With RPBE//r2SCAN+rVV10, we obtain for the reaction O-Sn(NMe2)3* + H2S → O-Sn(NMe2)2(SH)* + HNMe2 (co-reactant's ligand exchange; following O-H* + Sn(NMe2)4 → O-Sn(NMe2)3* + HNMe2; the grafted Sn is bonded to one O of the surface) on low-cristobalite SiO₂(101) carrying 4.9 single (Q³) SiOH groups per 100 Å² (cell area 1.63 nm²) (remark: r2SCAN+rVV10 missed its lab check on barriers) an activation barrier (largest rise from a minimum to a saddle) of 0.30 eV, a transition-state energy (relative to the separated reactants) of 0.21 eV, a reverse barrier (largest rise from a minimum to a saddle) of 0.20 eV and an overall barrier (largest rise from any state to a later one, desorption included) of 0.35 eV.